We ran DFT (LDA) on ZrGeO4 [Cmmm] and found that its directional harmonic mean hole mass ⟨1/mh*⟩⁻¹ is 1.688 m_e. We ran DFT-r2SCAN on TiSc4O8 [C2/m] and found that its directional harmonic mean hole mass ⟨1/mh*⟩⁻¹ is 1.743 m_e. We ran DFT (LDA) on ZrRbKClI3Br2 [P1] (remark: doubtful) and found that its directional harmonic mean hole mass ⟨1/mh*⟩⁻¹ is 1.181 m_e. We ran DFT-r2SCAN on AlIn2NP2 [I-4m2] and found that its directional harmonic mean hole mass ⟨1/mh*⟩⁻¹ is 0.189 m_e. When AgSbF4 [P4/mmm] is calculated with PBEsol+D4 (remark: doubtful), the directional harmonic mean hole mass ⟨1/mh*⟩⁻¹ is 1.643 m_e. We ran HLE17 on sodium metaborate [I-42d] (remark: doubtful) and found that its directional harmonic mean hole mass ⟨1/mh*⟩⁻¹ is 2.057 m_e. When RuAsP [Pmn2_1] is calculated with DFT-r2SCAN, the directional harmonic mean hole mass ⟨1/mh*⟩⁻¹ is 0.317 m_e. We ran DFT-HSE06 on In4Ca2SO7 [R3m] and found that its directional harmonic mean hole mass ⟨1/mh*⟩⁻¹ is 0.937 m_e. We ran TASK on NaGaS2 [P-3m1] and found that its directional harmonic mean hole mass ⟨1/mh*⟩⁻¹ is 0.605 m_e. When Zn3STe2 [Cmc2_1] is calculated with SG4, the directional harmonic mean hole mass ⟨1/mh*⟩⁻¹ is 0.321 m_e. We ran DFT-r2SCAN on Sr2AgAs [Fm-3m] (remark: doubtful: the gap is so narrow that the bands may be inverted) and found that its directional harmonic mean hole mass ⟨1/mh*⟩⁻¹ is 0.114 m_e. When ordered Hg0.2Zn0.8S [I-4m2] is calculated with SCAN+rVV10, the directional harmonic mean hole mass ⟨1/mh*⟩⁻¹ is 0.389 m_e.